Simulation summary

When the (100) surface plane of BaRhPtIn2 (space group P4/nmm, no. 129) (7.0 Å film) is calculated with GGA-PBEsol, the mean density of states in a window of roughly ±0.2 eV centred on E_F is 0.517 states/eV per atom.
We ran r²SCAN on a substitutional iron impurity at the manganese site (Fe_Mn) in VMoMn4 (space group F-43m, no. 216) (1 in 16) and found that its mean density of states in a window of roughly ±0.4 eV centred on E_F is 1.314 states/eV per atom.
When the (010) surface of RuNiCu (space group Imm2) (9.0 Å film) is calculated with GGA-PBEsol, the WF is 5.1 eV.
We ran r²SCAN+SOC on TaNb2 (space group Cmmm, no. 65) and found that its E_form is 0.0 eV/atom.
We ran r²SCAN on a substitutional phosphorus impurity at the copper site (PCu) in chalcopyrite CuBSe2 (1 in 8) and found that its unit-cell edge length a is 5.373 angstrom, its lattice constant c is 9.592 angstrom and its relative change in volume per atom is 2.299 %.
We ran TASK on a sheet of FePbO3 (space group R-3, no. 148) (1 layer) and found that its net spin moment is 0.8 Bohr magnetons per atom.
When Zr3Mo3N4 (space group R32, no. 155) is calculated with r²SCAN+rVV10+SOC, the mean density of states in a window of roughly ±0.4 eV centred on E_F is 0.473 states/eV per atom.
We ran HSE on the (110) surface plane of strontium pyrotantalate (space group C2/m, no. 12) (16.7 Å film) and found that its calculated bandgap energy is 5.5 eV. When bulk Sr2Ta2O7 (Cmcm) is measured, the band gap is 4.5 eV.
When Sb2Te3Se2 (space group Cm, no. 8) is calculated with HSE06+D3(BJ), the atomic volume is 31 A^3/atom.
When the (010) surface plane of brookite titania (space group Pbca, no. 61) (9.2 Å film) is calculated with HSE, the calculated bandgap energy is 4.1 eV. Measurements on bulk TiO2 (brookite, Pbca) find a band gap of 3.0 eV.
We ran r²SCAN+rVV10 on BaSrCrO4 (space group P21/m) and found that its net spin moment is 0.3 Bohr magnetons per atom.
We ran PET-MAD-S 1.6+D3(BJ) (machine-learned potential) on Sn3S5Se (space group Cm, no. 8) and found that its atomic volume is 23 A^3/atom.
We ran r²SCAN on Al2SeSTe (space group Cc, no. 9) and found that its threshold energy for strong absorption (10 per micrometer) is 3.322 eV, its R(589 nm) is 19.28 %, its n(589 nm) is 2.565, its absorption index k at 589 nm is 0.000, its n(193 nm) is 2.182 and its absorption index k at 193 nm is 2.029.
When neutral interstitial carbon (C_i) in Sn2Ge5C (space group Pm, no. 6) (32-atom cell) is calculated with r²SCAN, the mean density of states in a window of roughly ±0.4 eV centred on E_F is 0.147 states/eV per atom.
When a substitutional indium impurity at the lead site (InPb) in BaPbHf2O6 (space group Amm2, no. 38) (1 in 4) is calculated with HSE, the calculated maximum gap around the Fermi energy is 1.710 eV, the calculated energy gap between occupied and unoccupied states is 1.576 eV, the net spin magnetic moment per cell is 1 μB and the largest on-site spin moment is 0.237 μB.
We ran GGA-PBEsol on a (110) film of LaYAgCu (about 8 Å thick) and found that its mean density of states in a window of roughly ±0.2 eV centred on E_F is 0.979 states/eV per atom.
When a substitutional gold impurity at the mercury site (AuHg) (next to 2 Se and 2 Te) in Hg3SeTe2 (space group Imm2, no. 44) (1 in 15) is calculated with HSE (remark: doubtful: it includes the strain energy of another functional's geometry), the substitution energy is 1.1 eV.
We ran r²SCAN on Mg2ScCd (space group I4/mmm, no. 139) and found that its unit-cell edge length a is 5.000 angstrom, its lattice constant c is 13.94 angstrom, its ρ is 3.926 g/cm3, its mean nearest-neighbour distance is 3.019 angstrom and its mean separation ⟨d⟩ between magnesium and its 14 closest neighbors is 3.262 angstrom.
When a neutral tellurium-on-zinc antisite defect (TeZn) in Cd3ZnSe2Te2 (space group Amm2, no. 38) (32-atom cell) is calculated with r²SCAN+D3(BJ), the net spin magnetic moment per cell is 2 μB and the largest on-site spin moment is 0.666 μB.
When a substitutional potassium impurity at the zirconium site (KZr) in 1T-zirconium(IV) telluride (1 in 9) is calculated with OFR2 (remark: doubtful: it includes the strain energy of another functional's geometry), the substitution energy is 3.3 eV.
When CsAgRuCl6 (space group P312, no. 149) is calculated with r²SCAN, the net spin moment is 0.2 Bohr magnetons per atom.
When a neutral molybdenum vacancy defect (VMo) in HfZrMoN3 (space group P-6m2, no. 187) (48-atom cell) is calculated with r²SCAN, the mean radial displacement of the defect's first coordination shell (positive outward) is 0.096 angstrom and the max. displacement of host atoms is 0.126 angstrom.
When a substitutional bismuth impurity at the selenium site (BiSe) in cobalt monoselenide (space group R3m, no. 160) (1 in 15) is calculated with SOGGA (remark: doubtful: it includes the strain energy of another functional's geometry), the substitution energy is 1.3 eV.
When a neutral aluminum-on-palladium antisite defect (AlPd) in Ca2Pt3PdAl4 (space group P-4m2, no. 115) (40-atom cell, from the pure elements) is calculated with PET-OMat-S (machine-learned potential), the formation enthalpy is 1.4 eV.
We ran DD-r²SCANH on a substitutional tellurium impurity at the tin site (TeSn) in distrontium stannate (space group P42/ncm, no. 138) (1 in 4) and found that its calculated energy gap between occupied and unoccupied states is 3.059 eV.
When La5Lu3Si8O28 (space group P1, no. 1) is calculated with SevenNet-0 (machine-learned potential), the transverse sound velocity v_t of the polycrystalline aggregate is 2.849 km/s and the Debye temperature from elastic wave velocities is 403.1 K.
When the (11-20) surface plane of Mg2Y3In (space group P-3m1, no. 164) (10.6 Å film) is calculated with GGA-PBEsol, the WF is 3.7 eV.
When the (100) surface plane of K2ThAu2Te4 (space group C2/m, no. 12) (8.1 Å film) is calculated with HSE, the ionisation energy is 4.7 eV.
We ran EAM (force field) on the (100) surface plane of Co2PtNi8 (space group C2/m, no. 12) (18.4 Å film) and found that its surface formation energy is 2.2 J/m^2.
We ran PET-OMAD-S+D3(BJ) (machine-learned potential) on Sb2H8IBr (space group P4mm) and found that its Hill shear modulus is 7.47 GPa, its VRH-averaged elastic modulus E is 20.25 GPa, its maximum zone-centre phonon frequency ω_max of the modelled cell is 1812 cm⁻¹, its mixing energy relative to SbH4Br and SbH4I in the P4/nmm structure is 4.097 meV per atom and its Hill-averaged Poisson ratio is 0.357.
When MgAg3Ga3 (space group R-3m, no. 166) is calculated with GGA-PBEsol, the softest optical mode frequency at q = 0 (negative if unstable) is 35.81 cm⁻¹.
When a neutral rubidium vacancy defect (VRb) in Rb2RhF6 (space group P-3m1, no. 164) (27-atom cell, from the pure elements) is calculated with vdW-DF2 (remark: doubtful: it includes the strain energy of another functional's geometry), the formation enthalpy is 5.9 eV.